* SrAs2O6 [P63/mcm], electrons: HSE06 with spin–orbit coupling Seebeck coefficient S at T = 900 K and doping concentration 1e+18 cm⁻³ -542 μV/K, Seebeck coefficient S at T = 900 K and doping concentration 1e+19 cm⁻³ -346 μV/K, Seebeck coefficient S at T = 900 K and doping concentration 1e+20 cm⁻³ -164 μV/K
* TiRuGe [Ima2, No. 46], free carriers (electrons): HSE06 with spin–orbit coupling Seebeck coefficient S at T = 900 K and doping concentration 1e+18 cm⁻³ -3 μV/K, Seebeck coefficient S at T = 900 K and doping concentration 1e+19 cm⁻³ -3 μV/K, Seebeck coefficient S at T = 900 K and doping concentration 1e+20 cm⁻³ -4 μV/K, Seebeck coefficient S at T = 900 K and doping concentration 1e+21 cm⁻³ -12 μV/K
* Zr6O11 [Pmm2, No. 25], p-type carriers: r2SCAN with spin–orbit coupling (remark: The undoped crystal's own electrons and holes change the coefficient by 10 μV/K or more up to 10¹⁸ per cm³ at 600 K and up to 10¹⁹ at 900 K, and the second set's often at heavier doping and lower temperature too. Those values hang on the gap, and on giving electrons and holes the same relaxation time. r2SCAN usually makes a gap too narrow. HSE06 gives these bands a gap of 1.15 eV) Seebeck coefficient S at T = 900 K and doping concentration 1e+18 cm⁻³ 35 μV/K, Seebeck coefficient S at T = 900 K and doping concentration 1e+19 cm⁻³ 292 μV/K, Seebeck coefficient S at T = 900 K and doping concentration 1e+20 cm⁻³ 283 μV/K, Seebeck coefficient S at T = 900 K and doping concentration 1e+21 cm⁻³ 124 μV/K
* Mg2ZnMoO6 [R3, No. 146], free carriers (electrons): HSE06 with spin–orbit coupling Seebeck coefficient S at T = 900 K and doping concentration 1e+18 cm⁻³ -837 μV/K, Seebeck coefficient S at T = 900 K and doping concentration 1e+19 cm⁻³ -639 μV/K, Seebeck coefficient S at T = 900 K and doping concentration 1e+20 cm⁻³ -440 μV/K, Seebeck coefficient S at T = 900 K and doping concentration 1e+21 cm⁻³ -240 μV/K
* Mo3Te2Se2S2 [P3m1, No. 156], free carriers (electrons): HSE06 with spin–orbit coupling Seebeck coefficient S at T = 900 K and doping concentration 1e+18 cm⁻³ 5 μV/K, Seebeck coefficient S at T = 900 K and doping concentration 1e+19 cm⁻³ 4 μV/K, Seebeck coefficient S at T = 900 K and doping concentration 1e+20 cm⁻³ -2 μV/K, Seebeck coefficient S at T = 900 K and doping concentration 1e+21 cm⁻³ -25 μV/K
* BaY2F8 (BYF) [C2/m, No. 12], p-type carriers: r2SCAN with spin–orbit coupling (remark: The holes are so heavy that they may hop rather than move in bands, which the calculation assumes) Seebeck coefficient S at T = 900 K and doping concentration 1e+18 cm⁻³ 856 μV/K, Seebeck coefficient S at T = 900 K and doping concentration 1e+19 cm⁻³ 658 μV/K, Seebeck coefficient S at T = 900 K and doping concentration 1e+20 cm⁻³ 459 μV/K, Seebeck coefficient S at T = 900 K and doping concentration 1e+21 cm⁻³ 262 μV/K
* Mg3CdTe4 [P-43m], holes: r2SCAN with spin–orbit coupling Seebeck coefficient S at T = 900 K and doping concentration 1e+18 cm⁻³ 691 μV/K, Seebeck coefficient S at T = 900 K and doping concentration 1e+19 cm⁻³ 493 μV/K, Seebeck coefficient S at T = 900 K and doping concentration 1e+20 cm⁻³ 298 μV/K, Seebeck coefficient S at T = 900 K and doping concentration 1e+21 cm⁻³ 129 μV/K
* YInS3 [P21/m, No. 11], free carriers (electrons): HSE06 with spin–orbit coupling Seebeck coefficient S at T = 900 K and doping concentration 1e+18 cm⁻³ -624 μV/K, Seebeck coefficient S at T = 900 K and doping concentration 1e+19 cm⁻³ -427 μV/K, Seebeck coefficient S at T = 900 K and doping concentration 1e+20 cm⁻³ -236 μV/K, Seebeck coefficient S at T = 900 K and doping concentration 1e+21 cm⁻³ -91 μV/K
* MgMoO4 (magnesium molybdate) [C2/c, No. 15], p-type carriers: r2SCAN with spin–orbit coupling Seebeck coefficient S at T = 900 K and doping concentration 1e+18 cm⁻³ 756 μV/K, Seebeck coefficient S at T = 900 K and doping concentration 1e+19 cm⁻³ 558 μV/K, Seebeck coefficient S at T = 900 K and doping concentration 1e+20 cm⁻³ 361 μV/K, Seebeck coefficient S at T = 900 K and doping concentration 1e+21 cm⁻³ 178 μV/K
* CdI2-type zirconium diselenide, p-type carriers: HSE06 with spin–orbit coupling Seebeck coefficient S at T = 900 K and doping concentration 1e+18 cm⁻³ 231 μV/K, Seebeck coefficient S at T = 900 K and doping concentration 1e+19 cm⁻³ 422 μV/K, Seebeck coefficient S at T = 900 K and doping concentration 1e+20 cm⁻³ 244 μV/K, Seebeck coefficient S at T = 900 K and doping concentration 1e+21 cm⁻³ 89 μV/K
* LiSiBO4 [I-4, No. 82], p-type carriers: HSE06 with spin–orbit coupling Seebeck coefficient S at T = 900 K and doping concentration 1e+18 cm⁻³ 887 μV/K, Seebeck coefficient S at T = 900 K and doping concentration 1e+19 cm⁻³ 689 μV/K, Seebeck coefficient S at T = 900 K and doping concentration 1e+20 cm⁻³ 491 μV/K, Seebeck coefficient S at T = 900 K and doping concentration 1e+21 cm⁻³ 293 μV/K
* YCuHfS4 [Imma, No. 74], free carriers (electrons): r2SCAN with spin–orbit coupling (remark: The undoped crystal's own electrons and holes change the coefficient by 10 μV/K or more up to 10¹⁹ per cm³ at 600 K and up to 10¹⁹ at 900 K, and the second set's often at heavier doping and lower temperature too. Those values hang on the gap, and on giving electrons and holes the same relaxation time. r2SCAN usually makes a gap too narrow. HSE06 gives these bands a gap of 0.99 eV) Seebeck coefficient S at T = 900 K and doping concentration 1e+18 cm⁻³ -98 μV/K, Seebeck coefficient S at T = 900 K and doping concentration 1e+19 cm⁻³ -161 μV/K, Seebeck coefficient S at T = 900 K and doping concentration 1e+20 cm⁻³ -139 μV/K
* CuHg2BS4 [I-4, No. 82], free carriers (electrons): HSE06 with spin–orbit coupling Seebeck coefficient S at T = 900 K and doping concentration 1e+18 cm⁻³ -434 μV/K, Seebeck coefficient S at T = 900 K and doping concentration 1e+19 cm⁻³ -246 μV/K, Seebeck coefficient S at T = 900 K and doping concentration 1e+20 cm⁻³ -122 μV/K
* SrGaAsO [P63mc, No. 186], free carriers (electrons): r2SCAN with spin–orbit coupling Seebeck coefficient S at T = 900 K and doping concentration 1e+18 cm⁻³ -522 μV/K, Seebeck coefficient S at T = 900 K and doping concentration 1e+19 cm⁻³ -328 μV/K, Seebeck coefficient S at T = 900 K and doping concentration 1e+20 cm⁻³ -162 μV/K
* Ag3ZrF7 [Cm, No. 8], p-type carriers: HSE06 with spin–orbit coupling (remark: The holes are so heavy that they may hop rather than move in bands, which the calculation assumes) Seebeck coefficient S at T = 900 K and doping concentration 1e+18 cm⁻³ 876 μV/K, Seebeck coefficient S at T = 900 K and doping concentration 1e+19 cm⁻³ 677 μV/K, Seebeck coefficient S at T = 900 K and doping concentration 1e+20 cm⁻³ 479 μV/K, Seebeck coefficient S at T = 900 K and doping concentration 1e+21 cm⁻³ 279 μV/K
* monoclinic YAM, free carriers (electrons): r2SCAN with spin–orbit coupling Seebeck coefficient S at T = 900 K and doping concentration 1e+18 cm⁻³ -548 μV/K, Seebeck coefficient S at T = 900 K and doping concentration 1e+19 cm⁻³ -351 μV/K, Seebeck coefficient S at T = 900 K and doping concentration 1e+20 cm⁻³ -166 μV/K
* normal spinel magnesium orthostannate, free carriers (electrons): r2SCAN with spin–orbit coupling Seebeck coefficient S at T = 900 K and doping concentration 1e+18 cm⁻³ -490 μV/K, Seebeck coefficient S at T = 900 K and doping concentration 1e+19 cm⁻³ -295 μV/K, Seebeck coefficient S at T = 900 K and doping concentration 1e+20 cm⁻³ -124 μV/K
* Cu2Al2TeSe3 [C2, No. 5], free carriers (electrons): HSE06 with spin–orbit coupling Seebeck coefficient S at T = 900 K and doping concentration 1e+18 cm⁻³ -423 μV/K, Seebeck coefficient S at T = 900 K and doping concentration 1e+19 cm⁻³ -233 μV/K, Seebeck coefficient S at T = 900 K and doping concentration 1e+20 cm⁻³ -96 μV/K
* BaS4O13 [C2/c], electrons: HSE06 with spin–orbit coupling Seebeck coefficient S at T = 900 K and doping concentration 1e+18 cm⁻³ -605 μV/K, Seebeck coefficient S at T = 900 K and doping concentration 1e+19 cm⁻³ -408 μV/K, Seebeck coefficient S at T = 900 K and doping concentration 1e+20 cm⁻³ -216 μV/K, Seebeck coefficient S at T = 900 K and doping concentration 1e+21 cm⁻³ -58 μV/K
* Mg2Cd3TeS4 [I-4m2, No. 119], p-type carriers: r2SCAN with spin–orbit coupling Seebeck coefficient S at T = 900 K and doping concentration 1e+18 cm⁻³ 715 μV/K, Seebeck coefficient S at T = 900 K and doping concentration 1e+19 cm⁻³ 518 μV/K, Seebeck coefficient S at T = 900 K and doping concentration 1e+20 cm⁻³ 320 μV/K, Seebeck coefficient S at T = 900 K and doping concentration 1e+21 cm⁻³ 114 μV/K
* TeSO4 [Ima2], electrons: HSE06 with spin–orbit coupling Seebeck coefficient S at T = 900 K and doping concentration 1e+18 cm⁻³ -733 μV/K, Seebeck coefficient S at T = 900 K and doping concentration 1e+19 cm⁻³ -534 μV/K, Seebeck coefficient S at T = 900 K and doping concentration 1e+20 cm⁻³ -337 μV/K, Seebeck coefficient S at T = 900 K and doping concentration 1e+21 cm⁻³ -146 μV/K
* spodiosite-type Ca2(PO4)Cl, p-type carriers: r2SCAN with spin–orbit coupling Seebeck coefficient S at T = 900 K and doping concentration 1e+18 cm⁻³ 784 μV/K, Seebeck coefficient S at T = 900 K and doping concentration 1e+19 cm⁻³ 586 μV/K, Seebeck coefficient S at T = 900 K and doping concentration 1e+20 cm⁻³ 388 μV/K, Seebeck coefficient S at T = 900 K and doping concentration 1e+21 cm⁻³ 190 μV/K
* KNaThF6 [P-3, No. 147], p-type carriers: r2SCAN with spin–orbit coupling (remark: The holes are so heavy that they may hop rather than move in bands, which the calculation assumes) Seebeck coefficient S at T = 900 K and doping concentration 1e+18 cm⁻³ 880 μV/K, Seebeck coefficient S at T = 900 K and doping concentration 1e+19 cm⁻³ 681 μV/K, Seebeck coefficient S at T = 900 K and doping concentration 1e+20 cm⁻³ 483 μV/K, Seebeck coefficient S at T = 900 K and doping concentration 1e+21 cm⁻³ 283 μV/K
* Hf2TeS6 [C2/m, No. 12], p-type carriers: HSE06 with spin–orbit coupling Seebeck coefficient S at T = 900 K and doping concentration 1e+18 cm⁻³ 722 μV/K, Seebeck coefficient S at T = 900 K and doping concentration 1e+19 cm⁻³ 524 μV/K, Seebeck coefficient S at T = 900 K and doping concentration 1e+20 cm⁻³ 326 μV/K, Seebeck coefficient S at T = 900 K and doping concentration 1e+21 cm⁻³ 129 μV/K